{"compound": "monoclinic CaScAuSe3", "space_group": "P2_1/m", "system": "In substituting for Ca (In(Ca)), site fraction 1/4", "method": "r2SCAN+SOC", "energy of substitution [eV]": 3.62}